First-principles data

When a random solid solution of ZnSi₀.₅Ge₀.₅N₂ in Pna2₁ is calculated with r²SCAN, the E_mix is 6.9 meV per atom, the interaction parameter of mixing Ω_mix is 0.110 eV per shared site, the density ρ is 5.53 g/cc and the excess volume relative to Vegard's law is 0.0 %.

We ran r²SCAN on a random solid solution of Y₅.₃₃₃In₀.₆₆₇WO₁₂ in R3̄ and found that its E_mix is 4.5 meV per atom, its interaction parameter of mixing Ω_mix is 0.144 eV per shared site, its density ρ is 6.04 g/cc and its excess volume relative to Vegard's law is 0.3 %.

When a random solid solution of Ti₀.₇₅Sc₀.₂₅B₂ in P6/mmm is calculated with r²SCAN, the E_mix is 8.5 meV per atom, the interaction parameter of mixing Ω_mix is 0.136 eV per shared site, the density ρ is 4.29 g/cc and the excess volume relative to Vegard's law is -0.2 %.

When a random solid solution of ZnSi₀.₆₂₅Ge₀.₃₇₅N₂ in Pna2₁ is calculated with r²SCAN, the E_mix is 6.7 meV per atom, the interaction parameter of mixing Ω_mix is 0.114 eV per shared site, the density ρ is 5.38 g/cc and the excess volume relative to Vegard's law is 0.0 %.

When a random solid solution of Ge₀.₇₃₃Y₀.₂₆₇Te in Fm3̄m is calculated with r2SCAN+rVV10 (remark: The cell didn't keep the structure that is given, since its atoms moved up to 1.3 Å from their sites, so its values are those of a distorted form), the E_mix is -15.7 meV per atom, the interaction parameter of mixing Ω_mix is -0.161 eV per shared site, the density ρ is 5.88 g/cc and the excess volume relative to Vegard's law is 7.2 %.

We ran r²SCAN on a random alloy of Ba0.375Sr0.625Cu2O2 in I41/amd and found that its E_mix is 2.2 meV per atom, its interaction parameter of mixing Ω_mix is 0.048 eV per shared site, its density ρ is 5.77 g/cc and its excess volume relative to Vegard's law is 0.0 %.

We ran r2SCAN+rVV10 on a random alloy of AgGaTeS in I-42d and found that its E_mix is 35.6 meV per atom, its interaction parameter of mixing Ω_mix is 0.284 eV per shared site, its density ρ is 5.53 g/cc and its excess volume relative to Vegard's law is -0.4 %.

We ran r²SCAN on a random solid solution of Zn₀.₆₂₉Pb₀.₃₇₁Se in F4̄3m (remark: The cell didn't keep the structure that is given, since its atoms moved up to 1.5 Å from their sites and it was strained by 8%, so its values are those of a distorted form) and found that its E_mix is 34.7 meV per atom, its interaction parameter of mixing Ω_mix is 0.298 eV per shared site, its density ρ is 6.13 g/cc and its excess volume relative to Vegard's law is -5.0 %.

When a random solid solution of Y₃In₃WO₁₂ in R3̄ is calculated with r²SCAN, the E_mix is 12.5 meV per atom, the interaction parameter of mixing Ω_mix is 0.159 eV per shared site, the density ρ is 6.64 g/cc and the excess volume relative to Vegard's law is 0.7 %.

When a random solid solution of Al₀.₆₂₅Mo₀.₃₇₅N in P6₃mc is calculated with r²SCAN, the E_mix is 189.0 meV per atom, the interaction parameter of mixing Ω_mix is 1.612 eV per shared site, the spin magnetisation per atom is 0.06 Bohr magnetons per atom, the density ρ is 4.97 g/cc and the excess volume relative to Vegard's law is 2.0 %.

When a random alloy of Pb0.111Mg0.889Se in Fm-3m is calculated with r2SCAN+rVV10, the E_mix is 33.6 meV per atom, the interaction parameter of mixing Ω_mix is 0.681 eV per shared site, the density ρ is 4.81 g/cc and the excess volume relative to Vegard's law is 0.9 %.

When a random alloy of CaV0.75Fe0.25O3 in Pnma is calculated with r2SCAN+U, the E_mix is -43.6 meV per atom, the interaction parameter of mixing Ω_mix is -1.163 eV per shared site, the density ρ is 4.28 g/cc and the excess volume relative to Vegard's law is 1.2 %.

When a random solid solution of Mo₀.₇₅Nb₀.₂₅Se₂ in P6₃/mmc is calculated with r2SCAN+rVV10, the E_mix is 8.3 meV per atom, the interaction parameter of mixing Ω_mix is 0.132 eV per shared site, the spin magnetisation per atom is 0.00 Bohr magnetons per atom, the density ρ is 6.70 g/cc and the excess volume relative to Vegard's law is -1.0 %.

We ran r²SCAN on a random solid solution of Cu₂ZnSi₀.₃₇₅Sn₀.₆₂₅S₄ in Pmn2₁ and found that its E_mix is 7.4 meV per atom, its interaction parameter of mixing Ω_mix is 0.254 eV per shared site, its density ρ is 4.41 g/cc and its excess volume relative to Vegard's law is 0.1 %.

We ran r²SCAN on a random solid solution of SrAlIn₃ in I4/mmm and found that its E_mix is 14.3 meV per atom, its interaction parameter of mixing Ω_mix is 0.095 eV per shared site, its density ρ is 5.59 g/cc and its excess volume relative to Vegard's law is -0.2 %.

We ran r²SCAN on a random solid solution of Ga₁.₇₉₂Al₀.₂₀₈O₃ in C2/m and found that its E_mix is 1.5 meV per atom, its interaction parameter of mixing Ω_mix is 0.040 eV per shared site, its density ρ is 5.71 g/cc and its excess volume relative to Vegard's law is 0.0 %.

We ran r2SCAN+rVV10 on a random solid solution of In₀.₂₅Ga₀.₇₅Se in P6₃/mmc and found that its E_mix is 10.9 meV per atom, its interaction parameter of mixing Ω_mix is 0.117 eV per shared site, its density ρ is 5.14 g/cc and its excess volume relative to Vegard's law is 0.2 %.

We ran r²SCAN on a random alloy of In0.883Ga0.117N in P63mc and found that its E_mix is 16.7 meV per atom, its interaction parameter of mixing Ω_mix is 0.325 eV per shared site, its density ρ is 6.82 g/cc and its excess volume relative to Vegard's law is -0.1 %.

We ran r²SCAN on a random solid solution of Hf₀.₅Ta₁.₅Si in I4/mcm and found that its E_mix is 10.2 meV per atom, its interaction parameter of mixing Ω_mix is 0.082 eV per shared site, its density ρ is 13.01 g/cc and its excess volume relative to Vegard's law is -0.4 %.

We ran r2SCAN+rVV10 on a random alloy of La0.25Y0.75AgSb2 in P4/nmm and found that its E_mix is 4.4 meV per atom, its interaction parameter of mixing Ω_mix is 0.094 eV per shared site, its density ρ is 7.59 g/cc and its excess volume relative to Vegard's law is 0.1 %.

When a random alloy of Cr0.75V0.25B in Cmcm is calculated with r²SCAN, the E_mix is 2.0 meV per atom, the interaction parameter of mixing Ω_mix is 0.021 eV per shared site, the density ρ is 6.17 g/cc and the excess volume relative to Vegard's law is -0.3 %.

When a random solid solution of ZnSe₀.₃₆₄S₀.₆₃₆ in F4̄3m is calculated with r²SCAN, the E_mix is 7.6 meV per atom, the interaction parameter of mixing Ω_mix is 0.066 eV per shared site, the density ρ is 4.60 g/cc and the excess volume relative to Vegard's law is -0.1 %.

When a random solid solution of Pb₀.₇₃₃La₀.₂₆₇S in Fm3̄m is calculated with r2SCAN+rVV10 (remark: The cell didn't keep the structure that is given, since its atoms lie 0.37 Å (rms) from their sites and it was strained by 5%, so its values are those of a distorted form), the E_mix is 17.4 meV per atom, the interaction parameter of mixing Ω_mix is 0.178 eV per shared site, the density ρ is 6.74 g/cc and the excess volume relative to Vegard's law is 5.4 %.

When a random alloy of BeTe0.892Se0.108 in F-43m is calculated with r²SCAN, the E_mix is 12.5 meV per atom, the interaction parameter of mixing Ω_mix is 0.260 eV per shared site, the density ρ is 4.96 g/cc and the excess volume relative to Vegard's law is 0.0 %.